Compound  Symmetry  Case  Functional  Result
diamond (C)  -  substitutional Ag (Ag(C))  r²SCAN  d_min(Ag–C), q = 0 1.88 angstrom; Δr(Ag) from the lattice site, q = 0 0.01 angstrom; d_min(Ag–C), q = -1 1.87 angstrom; Δr(Ag) from the lattice site, q = -1 0.09 angstrom; d_min(Ag–C), q = -2 1.89 angstrom; Δr(Ag) from the lattice site, q = -2 0.04 angstrom
4H-SiC  #186  Ag interstitial defect (Ag(i))  DD-RSH-CAM  d_min(Ag–C), q = +2 1.94 angstrom; d_min(Ag–C), q = +1 1.95 angstrom